Computed values

Formula, Case, Method, Result
gaseous InBr3(PMe3)⁺, "doublet, in loosely held pieces, cation of: tribromo(trimethylphosphine)indium", ωB97X-D3(BJ), stockholder (Hirshfeld) charge on In 0.59 e; least positive Hirshfeld partial charge among the bromine atoms -0.14 e; maximum Hirshfeld atomic charge q_max(Br) -0.10 e; spin population (Hirshfeld) of the indium atom 0.01; lowest Hirshfeld spin population on a single Br atom 0.00; maximum Hirshfeld Nα − Nβ on one Br atom 0.14
gaseous InMe(acac), name: (acetylacetonato)(methyl)indium, ωB97X-D3(BJ), stockholder (Hirshfeld) charge on In 0.40 e; methyl ligand charge (Hirshfeld) -0.15 e; q_Hirshfeld(acac) -0.26 e; spin population (Hirshfeld) of the indium atom 0.71; net Hirshfeld spin population (α − β) on Me 0.21; Hirshfeld spin population on the acetylacetonato ligand 0.08
gaseous InMe(NMe2)⁻, "singlet, anion of: (dimethylamido)(methyl)indium", ωB97X-D3(BJ), stockholder (Hirshfeld) charge on In -0.09 e; methyl ligand charge (Hirshfeld) -0.41 e; net Hirshfeld charge on the dimethylamide ligand -0.51 e
gaseous InH2(SiMe3)⁻, "doublet, anion of: dihydrido(trimethylsilyl)indium", ωB97X-D3(BJ), stockholder (Hirshfeld) charge on In -0.18 e; Hirshfeld charge of each terminal hydrogen attached directly to the central indium -0.23 e; Hirshfeld charge on the trimethylsilyl ligand -0.37 e; spin population (Hirshfeld) of the indium atom 0.76; Hirshfeld Nα − Nβ for each terminal H on the central In 0.04; Hirshfeld spin population on the trimethylsilyl ligand 0.16
gaseous In(O)H⁻, "doublet, anion of: hydridooxoindium", ωB97X-D3(BJ), stockholder (Hirshfeld) charge on In -0.07 e; stockholder (Hirshfeld) charge on O -0.70 e; stockholder (Hirshfeld) charge on H -0.23 e; spin population (Hirshfeld) of the indium atom 0.55; spin population (Hirshfeld) of the oxygen atom 0.31; spin population (Hirshfeld) of the hydrogen atom 0.14
gaseous In(PH3)⁺, "singlet, cation of: (phosphine)indium", ωB97X-D3(BJ), stockholder (Hirshfeld) charge on In 0.70 e; Hirshfeld partial charge on the phosphine ligand 0.30 e
gaseous InMe2(NH3), name: amminedimethylindium, ωB97X-D3(BJ), stockholder (Hirshfeld) charge on In 0.26 e; net charge on each methyl ligand from Hirshfeld population analysis -0.23 e; ammine ligand charge (Hirshfeld) 0.21 e; spin population (Hirshfeld) of the indium atom 0.74; Hirshfeld spin population of each methyl group bound to the central atom 0.12; Hirshfeld ρ_spin(NH3) 0.03
gaseous InOCl, name: chlorooxoindium, ωB97X-D3(BJ), stockholder (Hirshfeld) charge on In 0.72 e; stockholder (Hirshfeld) charge on O -0.52 e; stockholder (Hirshfeld) charge on Cl -0.20 e
gaseous InF2Br⁺, "doublet, cation of: bromodifluoroindium", ωB97X-D3(BJ), stockholder (Hirshfeld) charge on In 1.07 e; partial charge per F atom (Hirshfeld) -0.25 e; stockholder (Hirshfeld) charge on Br 0.42 e; spin population (Hirshfeld) of the indium atom 0.02; unpaired spin population on each fluorine from Hirshfeld analysis 0.00; spin population (Hirshfeld) of the bromine atom 0.98
gaseous In(NHMe)3⁺, "doublet, cation of: tris(methylamido)indium", ωB97X-D3(BJ), stockholder (Hirshfeld) charge on In 0.81 e; least positive Hirshfeld charge on one methylamido ligand -0.08 e; most positive Hirshfeld charge on one methylamido ligand 0.36 e; spin population (Hirshfeld) of the indium atom 0.02; lowest Hirshfeld spin population on one methylamido ligand 0.01; highest Hirshfeld spin population on one methylamido ligand 0.96
gaseous InH2Cl, name: chlorodihydridoindium, ωB97X-D3(BJ), stockholder (Hirshfeld) charge on In 0.54 e; partial charge per H atom (Hirshfeld) -0.12 e; stockholder (Hirshfeld) charge on Cl -0.31 e
gaseous In(O)Me⁺, "doublet, cation of: methyloxoindium", ωB97X-D3(BJ), stockholder (Hirshfeld) charge on In 1.06 e; stockholder (Hirshfeld) charge on O -0.18 e; methyl ligand charge (Hirshfeld) 0.11 e; spin population (Hirshfeld) of the indium atom 0.05; spin population (Hirshfeld) of the oxygen atom 0.97; net Hirshfeld spin population (α − β) on Me -0.02
gaseous In(NH2)2⁺, "singlet, cation of: diamidoindium", ωB97X-D3(BJ), stockholder (Hirshfeld) charge on In 1.05 e; Hirshfeld partial charge of each amido group -0.03 e
gaseous In(CF3)2, name: bis(trifluoromethyl)indium, ωB97X-D3(BJ), stockholder (Hirshfeld) charge on In 0.47 e; Hirshfeld charge on each trifluoromethyl ligand -0.24 e; spin population (Hirshfeld) of the indium atom 0.66; Hirshfeld spin population on each trifluoromethyl ligand 0.17
gaseous InCl2(AsH3)⁻, "singlet, anion of: (arsine)dichloroindium", ωB97X-D3(BJ), stockholder (Hirshfeld) charge on In 0.03 e; least positive Hirshfeld partial charge among the chlorine atoms -0.49 e; maximum Hirshfeld atomic charge q_max(Cl) -0.48 e; Hirshfeld charge on the arsine ligand -0.06 e
gaseous InBr2⁺, "singlet, cation of: indium dibromide", ωB97X-D3(BJ), stockholder (Hirshfeld) charge on In 0.89 e; partial charge per Br atom (Hirshfeld) 0.05 e